DFT results

compound; space group; case; method; remark; result
Sc3Cu2Zn; P4/mmm; -0.5% strain applied along the [110] axis; DFT-PBEsol; -; "density of states N(E) averaged over approximately E_F ± 0.2 eV 0.748 states/eV per atom; E_strained − E_unstrained 0.085 meV atom⁻¹; applied uniaxial stress (σ > 0 for tension) -0.614 GPa"
LaPtAs; I41md; -; HSE03; without LO-TO splitting; maximum zone-center phonon frequency (no LO-TO splitting) 233 cm^-1
AuAgCl6; P312; +3.38% shear strain between [0001] and [1-100]; PBE0; -; calculated energy band gap 1.48 eV
AlZr2Sn; I4/mmm; -; DFT-r2SCAN; -; formation energy per atom -0.49 eV per atom
YScAu2Ge2; P3m1; -; DFT-r2SCAN; -; V/N 19.8 Å3/atom
Rb2CdZrO4; I-4; -; MACE-MPA-0 (machine-learned potential); -; "elastic stiffness coefficient c44 13.54 GPa; Hill-averaged Poisson ratio 0.355; aggregate compressional wave velocity V_P 3.245 km s⁻¹; aggregate shear-wave velocity V_S 1.538 km s⁻¹; Debye temperature from elastic wave velocities 186.1 K"
Sc2InN3; Immm; -0.8% biaxial strain parallel to (010); TASK; -; calculated smallest direct gap 2.630 eV
HfAu2; I4/mmm; in the TiAu2 lattice; DFT-r2SCAN; -; "density of states N(E) averaged over approximately E_F ± 0.2 eV 0.420 states/eV per atom; mean magnitude of the group velocity on the Fermi surface 3.161 10⁵ m/s"
Hf2Zr2O; P-3m1; -; DFT-r2SCAN; -; V/N 18.7 Å3/atom
La2RuCuZn4; Amm2; -; PET-MAD-S 1.6 (machine-learned potential); -; formation energy per atom -0.35 eV per atom
ZrCu2Si2; I4/mmm; -; DFT-PBEsol; -; "lowest ω_opt(Γ) (< 0 if imaginary) 151.9 cm^-1; basal-plane ρ_e-ph at 300 K 21.62 micro-ohm cm; phonon-induced electrical resistivity in the c direction at 300 K 25.47 micro-ohm cm; electron-phonon coupling constant λ 0.212; mean free path of electrons at 300 K 13.15 nm"
Cs3KCu3Ag; Pmm2; -; DFT-r2SCAN; doubtful: two programs disagree under PBEsol; lattice constant c 11.65 angstrom
Ba2IrZnN; P4/mmm; +1% strain applied along the [110] axis; MACE-MPA-0 (machine-learned potential); without LO-TO splitting; maximum zone-center phonon frequency (no LO-TO splitting) 452 cm^-1
CsZnCuSe2; Cmme; -; PET-OMat-S (machine-learned potential); without LO-TO splitting; maximum zone-center phonon frequency (no LO-TO splitting) 297 cm^-1
Mg2CdZnSe4; R3m; -; PBEsol+D3(BJ); -; formation energy per atom -0.84 eV per atom
Y2Co3RuP4; C222; -; PET-OMat-S (machine-learned potential); -; V/N 14.3 Å3/atom